Calculated properties

layer of atomic F on the Mo/Si-terminated tetragonal MoSi2(110) surface, θ_F = 9.3 atoms/nm² by r2SCAN+rVV10 on rescaled rev-vdW-DF2 geometries (remark: the same calculation in rev-vdW-DF2 missed its lab check on pure metals; metastable, as a structure with a displaced host atom lies lower) -> layer adsorption energy per F atom, referenced to HF(g) minus ½ H₂(g), exothermic negative -0.90 eV
F/Rh(100) adlayer, θ_F = 10.4 atoms/nm² by rev-vdW-DF2 (remark: this method missed its lab check on pure metals) -> layer adsorption energy per F atom, referenced to HF(g) minus ½ H₂(g), exothermic negative -0.02 eV
adsorbed layer of atomic fluorine on the Si-terminated NiSi₂(111) surface, θ_F = 9.8 atoms/nm² by RPBE on rescaled rev-vdW-DF2 geometries (remark: the same calculation in rev-vdW-DF2 missed its lab check on pure metals; metastable, as a structure with another adatom moved lies lower) -> layer adsorption energy per F atom, referenced to HF(g) minus ½ H₂(g), exothermic negative -0.97 eV